* NaMgAuF6 (P312, trigonal): PBEsol atomic volume 13.7 Å³ per atom
* LaCuAl3 (I4mm, tetragonal): PBEsol enthalpy of formation -0.48 eV/atom
* InGa4AlP6 (P3m1, trigonal): r2SCAN lowest Γ-point phonon frequency excluding acoustic modes (imaginary reported as negative) 46.03 1/cm, mean electronic dielectric constant ε∞ 9.069, directionally averaged long-wavelength refractive index 3.011
* copper germanium telluride (Imm2, orthorhombic): PBEsol lowest Γ-point phonon frequency excluding acoustic modes (imaginary reported as negative) 46.15 1/cm